| formula | symmetry | system | functional | remark | result |
|---|---|---|---|---|---|
| YAl₃O₆ | R3 | [0001] axis strained by +2.25%, remaining dimensions unchanged | r2SCAN | - | theoretical minimum direct energy gap 5.958 eV |
| Nb₄CN₃ | Amm2 | - | PBEsol | - | bulk modulus 324 GPa |
| zirconium orthogermanate (ZrGeO₄) | I4̄m2 | - | PBEsol | - | total (electronic + ionic) dielectric constant 13.4 |
| Ba₂Mg | I4/mmm | constrained to the Ba₂Al lattice | LDA | doubtful: it relaxed to a cell whose proportions differ from the given one's by over 8% | min. optical phonon freq. at Γ (imag. as negative) 77.14 cm-1 |
| antiperovskite Sr₃SnO | - | - | PBEsol | - | highest Gamma-point phonon wavenumber of the calculated cell 326.1 cm-1 |
| ordered Ga₀.₇₅Al₀.₂₅P₀.₂₅As₀.₇₅ | Pmm2 | - | AM05 | doubtful: it includes the strain energy of another functional's geometry | E_form -0.37 eV/atom |
| Sn4S5 | I4/m | - | PBEsol+D3(BJ) | - | DOS near E_F (about ±0.2 eV) 0.397 states/eV per atom |
| Sc2RhZn | Fm-3m | - | HSE06 | - | min. optical phonon freq. at Γ (imag. as negative) 88.81 cm-1 |
| SrMnCoP₂ | I4̄m2 | - | RPA@r2SCAN | doubtful: it includes the strain energy of another functional's geometry | E_form -0.80 eV/atom |
| Ca₄MgTe₅ | Immm | under biaxial strain of +2% in the (001) plane | mBJ | - | theoretical minimum direct energy gap 2.444 eV |
| Ta₂NbV₃Mn₆ | Cmmm | under biaxial strain of +3% in the (010) plane | mBEEF | - | DOS near E_F (about ±0.4 eV) 0.380 states/eV per atom |
| WMo₂ | P1̄ | - | optB88-vdW | - | DOS near E_F (about ±0.2 eV) 0.598 states/eV per atom |
| Sr₄PbS₅ | I4/m | - | MACE-MPA-0 (machine-learned potential) | - | min. optical phonon freq. at Γ (imag. as negative) 29.73 cm-1 |
| SrRhF6 | R-3 | - | r2SCAN+rVV10 | - | volume per atom 14.7 Å³/atom |
| AuAgZnIn | F4̄3m | - | PBEsol+SOC | - | DOS near E_F (about ±0.2 eV) 0.215 states/eV per atom; average electron speed at the Fermi level 13.07 10⁵ m/s |
| ordered Zn₀.₂₅Cd₀.₇₅SbP | P1 | - | r2SCAN | - | harmonic average of the effective mass of holes over crystal directions 0.180 mₑ; highest Gamma-point phonon wavenumber of the calculated cell 421.4 cm-1; energy of mixing ΔE_mix (reference states: CdSbP and ZnSbP, both in space group C2) 0.220 meV per atom |
| AgAuS2 | C2/m | - | LDA | - | volume per atom 18.5 Å³/atom |
| MoSiGe | P3₂12 | at 3 GPa | HSE06 | - | cell parameter a 4.650 Å; c-axis length 6.627 Å; D_calc 7.894 g cm⁻³; average nearest-neighbor distance 2.580 Å; shortest Si–neighbor distance in the first coordination shell 2.579 Å; longest Si bond length in the first coordination shell 2.697 Å |
| Ca₂LuWO₆ | C2/m | - | PET-OMAD-S (machine-learned potential) | - | volume per atom 12.7 Å³/atom |
| Zr3N | R-3c | - | PBEsol | - | volume per atom 17.7 Å³/atom |
| Ca₂CdSe₃ | Immm | - | SevenNet-l3i5 (machine-learned potential) | without LO-TO splitting | highest-frequency Γ mode without LO–TO splitting 255 cm-1 |
| HfTiN₂S | I4mm | under biaxial strain of -0.5% in the (001) plane | HSE06 | - | volume per atom 18.1 Å³/atom |
| distrontium copper trioxide (Sr₂CuO₃) | Immm | - | r2SCAN+rVV10 | - | DOS near E_F (about ±0.4 eV) 0.119 states/eV per atom |
| Ga6Se5S | P3m1 | +2.4% uniaxial strain along [1-100] | HSE06+D3(BJ) | - | theoretical E_gap 1.60 eV |